Calculated properties

PBEsol run on Si4CGe3 [Amm2], at 3 GPa finished: volume = 17.8 Å³ per atom
HSE06 run on CsCdCl2Br [P4/mmm, No. 123] finished: volume = 31.2 Å³ per atom